{"compound": "AuY₄Te₃", "space_group": "Pm-3m, cubic", "system": "(310) facet", "method": "r2SCAN+rVV10", "surface energy [J/m²]": 0.83}
{"compound": "Ga₂SiTe", "space_group": "P-4m2, tetragonal", "system": "(101) facet", "method": "r2SCAN", "remark": "may be polar", "surface energy [J/m²]": 0.79}
{"compound": "Hf3SiC2", "space_group": "P63/mmc", "system": "(10-10) surface", "method": "r2SCAN+rVV10", "surface energy [J/m²]": 2.35}
{"compound": "Bi₃Ba₆O", "space_group": "Cmc2₁, orthorhombic", "system": "(221) facet", "method": "r2SCAN+rVV10", "surface energy [J/m²]": 0.42}
{"compound": "Ta₂ZrC₃", "space_group": "P-3m1, trigonal", "system": "(10-13) facet", "method": "PBEsol", "surface energy [J/m²]": 2.42}
{"compound": "B₆P (boron subphosphide)", "space_group": "R-3m, rhombohedral", "system": "(10-10) facet", "method": "r2SCAN", "surface energy [J/m²]": 3.45}
{"compound": "ZnAgSr₃", "space_group": "P2₁/m, monoclinic", "system": "(001) facet", "method": "r2SCAN", "surface energy [J/m²]": 0.46}
{"compound": "Pb2PtO6", "space_group": "P42/mnm", "system": "(110) surface", "method": "r2SCAN", "surface energy [J/m²]": 1.06}
{"compound": "Sb₃AsTe₆", "space_group": "P2₁/m, monoclinic", "system": "(001) facet", "method": "r2SCAN+D4", "surface energy [J/m²]": 0.19}
{"compound": "Cs₂PSe₅", "space_group": "P-1, triclinic", "system": "(201) facet", "method": "r2SCAN+rVV10", "surface energy [J/m²]": 0.22}
{"compound": "Cd₂Hg₂TeSe₃", "space_group": "C2, monoclinic", "system": "(101) facet", "method": "r2SCAN+rVV10", "surface energy [J/m²]": 0.36}
{"compound": "Co₃Fe₂Mn", "space_group": "P4/mmm, tetragonal", "system": "(111) facet", "method": "r2SCAN", "surface energy [J/m²]": 2.89}
{"compound": "Ca3IrO6", "space_group": "R-3", "system": "(01-12) surface", "method": "r2SCAN", "surface energy [J/m²]": 1.07}
{"compound": "Ir₄Y₅Ge₁₀", "space_group": "P4/mbm, tetragonal", "system": "(110) facet", "method": "r2SCAN", "surface energy [J/m²]": 1.29}
{"compound": "Ta₃Te₄", "space_group": "P6₃/m, hexagonal", "system": "(21-30) facet", "method": "r2SCAN+rVV10", "surface energy [J/m²]": 0.77}
{"compound": "1T-MoS2", "space_group": "P-3m1", "system": "(10-10) surface", "method": "r2SCAN+rVV10", "remark": "perhaps lowered by a distortion", "surface energy [J/m²]": 0.30}
{"compound": "Ga₂Pd₂Sr", "space_group": "P4/nmm, tetragonal", "system": "(001) facet", "method": "r2SCAN", "surface energy [J/m²]": 1.02}
{"compound": "GaScZnO₄", "space_group": "P4₃22, tetragonal", "system": "(110) facet", "method": "r2SCAN+rVV10", "surface energy [J/m²]": 1.45}
{"compound": "IrHfGe", "space_group": "Pnma, orthorhombic", "system": "(112) facet", "method": "r2SCAN", "surface energy [J/m²]": 1.72}
{"compound": "MgSbF₅", "space_group": "C2/c, monoclinic", "system": "(11-2) facet", "method": "r2SCAN", "surface energy [J/m²]": 0.40}
{"compound": "ScCaSbTe", "space_group": "P6₃mc, hexagonal", "system": "(21-30) facet", "method": "r2SCAN+rVV10", "surface energy [J/m²]": 0.85}
{"compound": "Cu₃Tb₇Te₁₂", "space_group": "P31m, trigonal", "system": "(10-10) facet", "method": "r2SCAN", "surface energy [J/m²]": 0.50}
{"compound": "NiTeO₄", "space_group": "P2/c, monoclinic", "system": "(110) facet", "method": "r2SCAN", "surface energy [J/m²]": 1.18}
{"compound": "Ru₂Ca₂O₇", "space_group": "Fd-3m, cubic", "system": "(211) facet", "method": "r2SCAN", "remark": "may be polar", "surface energy [J/m²]": 1.48}